{"formula": "Ir(EtCp) adsorbed on Ir(111)", "xc": "RPBE//rev-vdW-DF2", "remark": "the same calculation in rev-vdW-DF2 missed its lab check", "ΔEf (vs. Ir(s), CH4(g), H2(g)) [eV]": 7.60}
{"formula": "α-cristobalite SiO2(101) surface with 4.9 single silanol groups per nm²", "case": "C atom (in C7H9O2Si; bonded to H and 2 C; one of 5 alike) of the adsorbed product of the step O-SiPh(OMe)2* + H2O → O-SiPh(OH)(OMe)* + MeOH (earlier: SiPh(OMe)3 binds at O-H and loses OMe as MeOH), θ = 0.61 nm⁻²", "xc": "PBEsol ΔSCF on r2SCAN+rVV10 geometries", "remark": "not checked against measurements; the product may have lower forms", "core-level C 1s binding-energy shift (relative to C bonded to H and 2 C in gaseous SiPh(OMe)3, 1.39 and 1.40 Å from its heavy neighbours) [eV]": 0.13}
{"formula": "otherwise H-passivated Si(001)-(2×1) surface", "case": "band of the antisymmetric Si-H stretch of SiH3 bonded to Si (2 modes per cell) at the reacting site after the step Si2H6(g) → Si2H5* + H* (at the two atoms of one dimer (bare Si and bare Si)), simulation cell of 2.4 nm²", "xc": "PBEsol", "remark": "not checked against measurements; the product may have lower forms", "surface-normal component of the infrared intensity per cell [km/mol]": 54}
{"formula": "orthorhombic SrIrIn2", "sg": "Cmcm", "case": "at the r2SCAN equilibrium geometry, lattice constants ordered a < c < b", "xc": "HSE06 + Boltzmann transport with a constant mean free path", "remark": "not checked against measurements", "transverse ordinary magnetoresistance Δρ/ρ0 (three-axis mean, B × mean free path = 100 T·nm) [%]": 2.2, "transverse ordinary magnetoresistance Δρ/ρ0 (three-axis mean, B × mean free path = 1000 T·nm) [%]": 55, "ordinary (orbital) longitudinal magnetoresistance averaged over three axes at a field–mean-free-path product of 100 T nm [%]": 0.77, "ordinary (orbital) longitudinal magnetoresistance averaged over three axes at a field–mean-free-path product of 1000 T nm [%]": 15}
{"formula": "reaction cyclo[C(CH3)(SiH)CHCHCHCH]* → (MeCp)* + SiH* on Sc/Si-terminated ScSi(010) (axes c < a < b)", "xc": "rev-vdW-DF2", "remark": "not checked against measurements; the program warned about an electronic state", "reaction energy with each species adsorbed separately [eV]": -1.61}
{"formula": "monoclinic ZrO2", "sg": "P2_1/c", "case": "Sc_Zr-H_i associate, charge 0, C1 symmetry, local vibrational mode: the 3rd highest of 3, a bend or wag of H across its bond to O", "xc": "PBEsol at r2SCAN's lattice", "remark": "may lie within the host's longitudinal optical band", "vibrational frequency in the harmonic approximation [1/cm]": 850}
{"formula": "reaction Ru(acac)2(CO)2(g) + 2 SiH4(g) → Ru(s) + 2 SiH3OC(CH3)(CHC(CH3)(O))(g) + 1/2 C2H4(g) + CO2(g)", "case": "acac: acetylacetonate", "xc": "r2SCAN+rVV10//rev-vdW-DF2", "remark": "this method missed its lab check, putting depositions too far uphill", "electronic reaction energy ΔEr [eV]": -0.90, "free energy of reaction, ΔGr, at 200 °C and a partial pressure of 1 bar for each gas [eV]": -1.21, "free energy of reaction, ΔGr, at 300 °C and a partial pressure of 1 bar for each gas [eV]": -1.31, "free energy of reaction, ΔGr, at 400 °C and a partial pressure of 1 bar for each gas [eV]": -1.41}
{"formula": "GaAs (F-43m) with Te on 6.25% of the As sites (1.4×10²¹ cm⁻³)", "case": "periodic array of neutral dopants, at the undoped r2SCAN lattice, no spin-orbit coupling", "xc": "HSE06 on r2SCAN geometries", "remark": "not checked against measurements; the sampled k-points may miss some valleys", "EF − E_CBM of the pure host at equal electron concentration with a homogeneous compensating background charge [eV]": 0.833}